Cs2CaTe2 in Ibam / HSE06 hybrid DFT / cell length a: 8.523 Å / lattice parameter b: 15.37 Å / lattice parameter c: 7.772 Å / volumetric mass density: 3.660 g/cm^3 / mean NN distance: 3.371 Å / mean Te–neighbor distance (2 nearest neighbors): 3.059 Å
tetragonal GaRh2CaSi in I4mm, P = 5 GPa / PET-OMat-S (machine-learned potential) / volume per atom: 17.0 Å^3/atom
CV2 in P-3m1, +2.4% uniaxial strain along [11-20] / HISS / theoretical VBM–CBM gap: 0.00 eV; vs observed: unstrained VC0.5 (alloy, orthorhombic, Pbcn): band gap 0 eV (a metal, no gap)
monoclinic AlGaIn2P3Sb in Cm / r2SCAN meta-GGA / cell length a: 8.291 Å / lattice parameter b: 8.217 Å / lattice parameter c: 5.876 Å / volumetric mass density: 4.488 g/cm^3 / mean NN distance: 2.474 Å / conventional unit cell angle β: 90.05 deg
triclinic Ga3AlCaO7 in P1, uniaxial strain ε = -1% along [010] / r2SCAN meta-GGA / ΔE vs. the undeformed cell: 0.261 meV atom⁻¹ / uniaxial tensile stress (negative in compression): -0.673 GPa
CuSiNS in P63mc / DFT (PBEsol) / heat of formation: 0.49 eV/atom
tetragonal NbNaLi2Se4 in I-42m / r2SCAN meta-GGA (remark: doubtful: it relaxed to a cell whose proportions differ from the given one's by over 8%) / volume per atom: 25.1 Å^3/atom
orthorhombic Sn3NiRe2 in Cmmm / HSE06 hybrid DFT / volume per atom: 19.2 Å^3/atom